{"compound": "trigonal K₁.₅Na₀.₅CrO₄", "method": "PBE", "remark": "doubtful", "hole mass (harmonic mean over directions) [m_e]": 4.629}
{"compound": "monoclinic MgNiZn₈O₁₀", "space_group": "Cm", "method": "r2SCAN", "net moment [μB per atom]": 0.10}
{"compound": "monoclinic TaTiPd₂Si₄", "space_group": "Pm", "system": "at 2.5 GPa", "method": "r2SCAN", "volume [Å³ per atom]": 14.8}
{"compound": "orthorhombic ordered Hf₀.₅Ti₀.₅O₂", "space_group": "Pmmm", "system": "-0.75% uniaxial strain along [010]", "method": "r2SCAN", "volume [Å³ per atom]": 11.4}
{"compound": "Fe3In", "space_group": "Pm-3m", "method": "rSCAN", "energy of formation [eV per atom]": 0.14}
{"compound": "monoclinic ordered MgGa₀.₅Al₁.₅O₄", "space_group": "Cm", "method": "PBEsol+D3", "mean electron mass [electron masses]": 0.34}
{"compound": "cubic CuZn", "space_group": "Pm3̄m", "system": "on the lattice of AuZn", "method": "LDA", "density of states within about 0.2 eV of the Fermi level [states/eV per atom]": 0.279, "mean Fermi velocity [10⁵ m/s]": 13.23}
{"compound": "trigonal CsSbP₂O₈", "space_group": "P3̄", "system": "+0.8% uniaxial strain along [0001]", "method": "PBEsol", "static permittivity": 7.3}
{"compound": "orthorhombic WCoCuAl", "space_group": "Pmm2", "method": "optB86b-vdW", "volume [Å³ per atom]": 12.7}
{"compound": "InAlO3", "space_group": "R3m", "method": "PBE+D3(BJ)", "volume [Å³ per atom]": 11.1}
{"compound": "hexagonal CrWN₂", "space_group": "P6̄m2", "method": "SCAN", "net moment [μB per atom]": 0.43}
{"compound": "trigonal PbAl₂HfO₆", "space_group": "P3̄m1", "method": "PBE", "hole mass (harmonic mean over directions) [m_e]": 1.534}